{"formula": "hexagonal LaAu3", "sg": "P63/mmc", "xc": "DFT (r2SCAN)", "volume [Å³ per atom]": 23}
{"formula": "monoclinic InGa2As3(100) slab", "sg": "C2", "case": "12.3 Å thin film", "xc": "DFT (PBEsol)", "EA [eV]": 4.1}
{"formula": "orthorhombic Fr8HfZrTe8", "sg": "Amm2", "xc": "PET-MAD-S 1.6 (machine-learned potential)", "arithmetic mean of the Voigt and Reuss shear moduli [GPa]": 2.79, "VRH Young's modulus [GPa]": 7.67, "highest zone-center phonon frequency of the computed cell [1/cm]": 234.8, "E_mix (ref. Fr4HfTe4 and Fr4ZrTe4, both I-42m) [meV per atom]": 0.029, "Hill-averaged Poisson ratio": 0.372, "longitudinal sound speed in the polycrystalline material [km s⁻¹]": 1.604}
{"formula": "orthorhombic Au2GeSb(100) slab", "sg": "Pmmn", "case": "12.5 Å thin film", "xc": "hybrid DFT (HSE06)", "calculated Eg [eV]": 0.0}
{"formula": "monoclinic Pd8Si2S(110) slab", "sg": "C2/m", "case": "3.8 Å thin film", "xc": "TM", "average DOS within approximately ±0.2 eV of the Fermi level [states/eV per atom]": 0.496}
{"formula": "trigonal CsYMnBr6", "sg": "P312", "xc": "r2SCAN+rVV10", "volume [Å³ per atom]": 38}
{"formula": "rhombohedral silver aluminum disulfide", "sg": "R-3m", "xc": "DFT (PBEsol)", "calculated Eg [eV]": 1.6, "measured": "AgAlS2 (chalcopyrite, I-42d): band gap = 3.13 eV"}
{"formula": "tetragonal NbCu4", "sg": "I4/m", "xc": "PET-OMat-S (machine-learned potential)", "volume [Å³ per atom]": 13}
{"formula": "rhombohedral BaCaPtAl", "sg": "R3m", "case": "K_Ba defect, 1 in every 7 substituted", "xc": "hybrid DFT (HSE06)", "average DOS within approximately ±0.4 eV of the Fermi level [states/eV per atom]": 0.706}
{"formula": "tetragonal CoNi2Ga3", "sg": "P4/mmm", "case": "Pt_Co defect, 1 in every 4 substituted", "xc": "DFT (r2SCAN)", "ΔE_sub [eV]": -0.9}
{"formula": "Rh3Pt7", "case": "film with its surfaces parallel to the (100) planes, ≈14-Å-thick layer, film plane {110} in the underlying cubic frame", "xc": "DFT (PBEsol)", "lattice constant a [angstrom]": 3.879, "unit-cell parameter b [angstrom]": 5.480, "mean nearest-neighbour distance [angstrom]": 2.668, "separation of the outermost nuclei along the surface normal [angstrom]": 12.08}
{"formula": "Sr3Ca3As4P2", "sg": "P-62m", "case": "Sn substituting for P, 1 in 6", "xc": "DSH", "remark": "doubtful", "calculated largest spacing between adjacent energy levels near the Fermi level [eV]": 0.278, "calculated energy gap between occupied and unoccupied states [eV]": 0.278, "total spin magnetic moment of the cell [μB]": 1}
{"formula": "tetragonal ZrAu2Al2", "sg": "P4/nmm", "xc": "r2SCAN+SOC", "average DOS within approximately ±0.2 eV of the Fermi level [states/eV per atom]": 0.406}
{"formula": "Ag2ZnSiO4", "sg": "I-4", "case": "(100) surface, 9.9 Å film", "xc": "MS0", "remark": "doubtful: it includes the strain energy of another functional's geometry", "γ_surf [J/m^2]": 0.8}
{"formula": "CuInSn", "sg": "F-43m", "xc": "DFT (r2SCAN)", "lattice constant a [angstrom]": 6.349, "density ρ [g/cm^3]": 7.711, "mean nearest-neighbour distance [angstrom]": 2.749, "minimum distance between any two atoms [angstrom]": 2.749}
{"formula": "Mg2Sc3GaO8", "sg": "Cm", "case": "S substituting for O (site 5 of 8), 1 in 16", "xc": "DD-r2SCANH", "calculated largest spacing between adjacent energy levels near the Fermi level [eV]": 5.377, "calculated energy gap between occupied and unoccupied states [eV]": 5.377}
{"formula": "tetragonal Mg2AgAlSe4(100) slab", "sg": "I-42m", "case": "11.9 Å thin film", "xc": "hybrid DFT (HSE06)", "mean nearest-neighbour distance [angstrom]": 2.430, "film thickness (nucleus to nucleus) [angstrom]": 12.23, "minimum distance between any two atoms [angstrom]": 2.308}
{"formula": "tetragonal Ba5Sr4", "sg": "I4/mmm", "case": "Sr_i× defect, 27 atoms per supercell", "xc": "HISS", "average DOS within approximately ±0.4 eV of the Fermi level [states/eV per atom]": 1.212}
{"formula": "tetragonal Ca2Zn4Ga3Al", "sg": "P-4m2", "case": "Cd_Zn defect (site 2 of 3), 1 in every 16 substituted", "xc": "DFT (PBEsol)", "lattice constant a [angstrom]": 4.087, "unit-cell edge length c [angstrom]": 11.13, "avg. dopant–NN distance (4 neighbors) [angstrom]": 2.646, "relative variation of the volume per atom [%]": 1.059}
{"formula": "MnRuFeGa", "sg": "R3m", "case": "neutral Ga vacancy, 32-atom cell", "xc": "DFT (PBEsol)", "mean outward relaxation of the nearest neighbours around the defect [angstrom]": -0.099, "largest displacement of a host atom [angstrom]": 0.140}
{"formula": "monoclinic K2NaInBr4", "sg": "P2/m", "case": "V_Na× defect, pure-element reservoirs, 32-atom supercell", "xc": "hybrid DFT (HSE06)", "remark": "doubtful: it includes the strain energy of another functional's geometry", "formation energy [eV]": 3.3}
{"formula": "orthorhombic dicalcium stannate(100) slab", "sg": "Pbam", "case": "5.7 Å thin film", "xc": "hybrid DFT (HSE06)", "calculated Eg [eV]": 2.8, "measured": "bulk Ca2SnO4 (Pbam): band gap = 5.05 eV"}
{"formula": "tetragonal RhCo2", "sg": "P4/nmm", "xc": "DFT (PBEsol)", "net magnetization [μ_B/atom]": 1.1}
{"formula": "Ba2Fe2OSe2F2", "sg": "I4/mmm", "case": "(100) surface, 6.2 Å film", "xc": "DFT (PBEsol)", "electron work function [eV]": 3.0}